DFT results

SrTiPt2Zn in I-4m2 by r2SCAN => N(E_F) 0.88 per eV per atom